{"formula": "amorphous form of InGaZnO4", "case": "O atom (neighbours In at 2.05 Å (which has 5 O), In at 2.06 Å (5 O), In at 2.19 Å (6 O)), defect-free quenched configuration #4, spectral broadening 1 eV, measured ZnO peak used as the energy calibration standard", "xc": "r2SCAN with a full core hole", "remark": "not checked against measurements; a learned potential made the glass", "O K-edge absorption cross section at the 1st of 4 peaks [Mb]": 0.88, "cross section at the 2nd of 4 maxima in the O K-edge NEXAFS [Mb]": 0.78, "O K-edge XANES intensity at the top of peak 3 of 4 (as a cross section) [Mb]": 0.61, "photoabsorption cross-section σ at O K-edge peak 4 of 4 [Mb]": 0.39}